Calculated properties

formula  symmetry  system  method  remark  result
AsKZn  P$\bar{6}$m2  As-site Si, substitution level 1/12  DFT (LDA)  -  computed widest gap near the Fermi level 0.235 eV; computed gap between filled and empty levels 0.000 eV
AuF$_{12}$Sb$_2$  P$\bar{1}$  neutral missing F atom (site 4 of 6), pure-element reservoirs, 30-atom supercell  SevenNet-0 (machine-learned potential)  doubtful: it includes the strain energy of another functional's geometry  formation energy 2.22 eV
SeTe$_3$W$_2$  P$\bar{6}$m2  W-site Bi (site 1 of 3), substitution level 1/12  DFT (LDA)  doubtful  net spin moment of the cell 0.012 μB; largest spin moment on one atom 0.004 μB
AsCa$_2$K$_2$P  P4mm  neutral H interstitial, 24-site supercell  DFT-r2SCAN  -  net spin moment of the cell 1 μB; largest spin moment on one atom 0.236 μB
H$_5$La$_2$ (1 1 0) surface  I4$_1$/amd  9.7-Å-thick slab  DFT-PBEsol  -  distance between the film's outermost nuclei 7.977 Å; shortest distance between two atoms 2.234 Å
Mo$_3$TaW$_2$  P4/mmm  Ta-site vanadium, substitution level 1/4  DFT-r2SCAN  -  density of states within about 0.4 eV of the Fermi level 0.469 states/eV per atom
Y2ZnAl  Fm-3m  (110) surface, 10.0 Å film  HISS  doubtful: it includes the strain energy of another functional's geometry  surface energy 1.24 J/m²
Ge$_2$MoTi$_2$ (1 0 1) surface  P4/mbm  12.3-Å-thick slab  DFT-HSE06  -  density of states within about 0.2 eV of the Fermi level 0.408 states/eV per atom
C$_2$In$_2$VZr$_3$ (11$\bar{2}$0) surface  P3m1  6.5-Å-thick slab  DFT-HSE06  -  density of states within about 0.2 eV of the Fermi level 0.450 states/eV per atom
TaNb3Sn2O12  P1  -  PBEsol0+SOC  -  energy of mixing from Ta2SnO6 and Nb2SnO6 in the C2/c structure 0.017 meV/atom
Ta3Ru4Al  P4/mmm  Si substituting for Al, 1 in 4  DFT-PBEsol  -  density of states within about 0.4 eV of the Fermi level 0.615 states/eV per atom
MgO$_3$Zn$_2$  Cc  -  rigid-ion Morse (force field)  -  volume 11.8 Å³ per atom